First-principles data

With r2SCAN meta-GGA, we obtain for Ca3RuCu2 (space group Pnma) a density of 4.05 g/cm³, an energy above competing phases of 38 meV/atom, a cohesive energy of 3.43 eV/atom and a states at Fermi level of 0.53 per eV per atom.
Calculations on MgTi2Au (space group P4/nmm) with r2SCAN meta-GGA yield a density of 7.31 g/cm³, an energy above competing phases of 107 meV/atom, a cohesive energy of 3.92 eV/atom and a states at Fermi level of 0.68 per eV per atom.
With r2SCAN meta-GGA, we obtain for SrSn2Se5 (space group Pna21) a volume of 28 Å³ per atom.
Calculations on LiPt2Ga (space group Fm-3m) with r2SCAN meta-GGA yield a net moment of 0.0 μB per atom.
In experiments on BaCl2 (Pnma), the bulk modulus is 47.2 GPa. With r²SCAN+rVV10, we obtain for cubic BaCl2 a bulk modulus of 34 GPa.
In experiments on MoBr3 (P63/mcm), the density is 4.89 g/cm³ (hexagonal, 298 K). With r²SCAN+U+rVV10, we obtain for MoBr3 (space group P63/mcm) a density of 4.66 g/cm³ and an energy above competing phases of 31 meV/atom.
With r2SCAN meta-GGA, we obtain for Ta2Mn (space group I4/mmm) a volume of 15 Å³ per atom.
With r²SCAN+U, we obtain for tetragonal rutile VO2 (remark: not an altermagnet) a spin polarisation of a current along its best direction of 0.00 %, a largest altermagnetic splitting of 0.00 eV and a mean altermagnetic splitting of 0.000 eV.
With r²SCAN+rVV10, we obtain for Cr2Sn2S5 (space group Cmcm) an energy of formation of -0.7 eV per atom.
Calculations on MnZn2As2 (space group Ima2) with r2SCAN meta-GGA yield a density of 5.58 g/cm³, an energy above competing phases of 0 meV/atom and a cohesive energy of 2.67 eV/atom.
Calculations on K2BaGd2O5 (space group R3m) with r2SCAN meta-GGA yield a shear modulus of 40 GPa and a Young's modulus of 103 GPa.
With r²SCAN+rVV10, we obtain for the (11-1) surface of Bi2FeMoO7 (space group Cc) a surface energy of 0.8 J/m².